First-principles data

Within r²SCAN+rVV10, I4/mmm In(001)/I4/mcm Fe<sub>2</sub>B(001), fit 3 is found to have an interfacial work of separation of 1.83 J m-2, a minimum distance across the interface d<sub>min</sub> of 2.36 Å and a work function difference (In minus Fe<sub>2</sub>B) of -1.55 eV.
Within r²SCAN+rVV10, CuAu(101)/fluorite-structured CaF<sub>2</sub>(111) (remark: this method failed a lab check: a work of adhesion's change between two substrates) is found to have an interfacial work of separation of 0.430 J m-2, a work of adhesion (capped at twice the metal surface energy) of 0.433 J m-2 and a contact angle θ of 134 °.
P2<sub>1</sub>/c La<sub>2</sub>SiO<sub>5</sub>(10-1)/P2/c MgWO<sub>4</sub>(110) was studied in r²SCAN+rVV10, where its interfacial work of separation equals 1.03 J m-2, its minimum distance across the interface d<sub>min</sub> equals 1.91 Å and its potential step due to the interface dipole equals -0.428 eV.
Fm-3m Al(110) on Fm-3m Li3Sb(110) was studied in r²SCAN+rVV10 (remark: this method failed a lab check: work of separation), where its interfacial work of separation equals 0.920 J m-2.